Simulation summary

* ordered Ta1.5Nb1.5Si [R32]: r2SCAN mean density of states in a window of roughly ±0.2 eV centred on EF 1.087 states/eV per atom
* α-NiS [P63/mmc]: PBEsol mean density of states in a window of roughly ±0.2 eV centred on EF 0.620 states/eV per atom, ⟨vF⟩ 3.684 10⁵ m/s, isotropically averaged Drude plasma energy 4.674 eV, ab-plane unscreened plasma frequency 4.044 eV, c-axis Drude plasma frequency 5.729 eV, direction-averaged ρλ 10.51 10⁻¹⁶ Ω m²
* CdSnSb2 [R3m]: r2SCAN mean density of states in a window of roughly ±0.2 eV centred on EF 0.174 states/eV per atom, ⟨vF⟩ 4.458 10⁵ m/s
* EuSnNSb [P3m1]: r2SCAN (remark: doubtful) mean density of states in a window of roughly ±0.2 eV centred on EF 0.467 states/eV per atom, spin polarisation in the vicinity of the Fermi level 19.52 %
* CoMn [P-6m2]: PBEsol (remark: doubtful) mean density of states in a window of roughly ±0.2 eV centred on EF 1.299 states/eV per atom, ⟨vF⟩ 3.211 10⁵ m/s
* VZrCN [P3m1], using the VNbCN cell parameters: PBE mean density of states in a window of roughly ±0.2 eV centred on EF 0.755 states/eV per atom, ⟨vF⟩ 2.483 10⁵ m/s
* AgCuSn [I4/mmm], under uniaxial strain of +2.4% in the [110] direction: LDA mean density of states in a window of roughly ±0.2 eV centred on EF 0.325 states/eV per atom
* La2MnFeSi2 [P-4m2]: PBEsol mean density of states in a window of roughly ±0.2 eV centred on EF 1.050 states/eV per atom, spin polarisation in the vicinity of the Fermi level -45.13 %, largest atomic spin magnetic moment 1.648 μ_B
* RuCoNiSi6 [P3m1], -0.75% biaxial strain in the (0001) plane: LDA mean density of states in a window of roughly ±0.2 eV centred on EF 0.386 states/eV per atom
* Rb2PdAgF6 [I4/mmm], under uniaxial strain of -2% in the [001] direction: PW91 mean density of states in a window of roughly ±0.2 eV centred on EF 0.397 states/eV per atom, E_strained − E_unstrained 1.417 meV per atom, uniaxial stress (tension positive) -1.363 GPa
* PbGe9 [Imm2]: LAK mean density of states in a window of roughly ±0.2 eV centred on EF 0.033 states/eV per atom
* InAlAsSb [P3m1]: PBEsol (remark: doubtful) mean density of states in a window of roughly ±0.2 eV centred on EF 0.036 states/eV per atom
* Cd2PF [R-3m]: r2SCAN mean density of states in a window of roughly ±0.2 eV centred on EF 0.147 states/eV per atom
* antifluorite magnesium plumbide, under an applied pressure of 2 GPa: MS2 mean density of states in a window of roughly ±0.2 eV centred on EF 0.086 states/eV per atom
* ordered Mo0.875W0.125 [Im-3m]: PBEsol (remark: doubtful) mean density of states in a window of roughly ±0.2 eV centred on EF 0.553 states/eV per atom
* niobium disulfide [P-3m1]: PBE+D3(BJ) mean density of states in a window of roughly ±0.2 eV centred on EF 0.538 states/eV per atom, ⟨vF⟩ 4.869 10⁵ m/s, arithmetic mean of the Voigt and Reuss shear moduli 41.85 GPa, Hill-averaged Young's modulus 99.57 GPa, stiffness matrix element C11 176.6 GPa, stiffness matrix element C12 33.10 GPa
* TaSbI [P3m1]: rev-vdW-DF2 mean density of states in a window of roughly ±0.2 eV centred on EF 0.723 states/eV per atom, ⟨vF⟩ 4.147 10⁵ m/s
* CaHfAg2Sn4 [P4/mmm]: PBEsol mean density of states in a window of roughly ±0.2 eV centred on EF 0.418 states/eV per atom
* PdNb2S3Se3 [Cm]: vdW-DF2 mean density of states in a window of roughly ±0.2 eV centred on EF 0.162 states/eV per atom
* WC-type VN [P-6m2]: LDA (VWN) (remark: doubtful) mean density of states in a window of roughly ±0.2 eV centred on EF 0.168 states/eV per atom
* Sc4GeAlC2 [P-6m2], under uniaxial strain of +3% in the [0001] direction: PBEsol mean density of states in a window of roughly ±0.2 eV centred on EF 0.477 states/eV per atom
* hcp Mg [P63/mmc], +3% biaxial strain in the (10-10) plane, other dimensions held: r2SCAN mean density of states in a window of roughly ±0.2 eV centred on EF 0.386 states/eV per atom, E_strained − E_unstrained 11.11 meV per atom, mean biaxial stress (tension positive) 2.470 GPa
* W5Ta [Cmmm]: rev-vdW-DF2 mean density of states in a window of roughly ±0.2 eV centred on EF 0.399 states/eV per atom
* TiPd2Zn [Fm-3m]: PBE mean density of states in a window of roughly ±0.2 eV centred on EF 0.776 states/eV per atom, ⟨vF⟩ 3.616 10⁵ m/s